{"formula": "VCoB8", "sg": "P21/c", "xc": "DFT (PBE)", "volumetric mass density [g/cm^3]": 4.34, "energy relative to the most stable decomposition products [meV/atom]": 126, "cohesive energy [eV per atom]": 6.22, "N(E_F) [per eV per atom]": 0.37}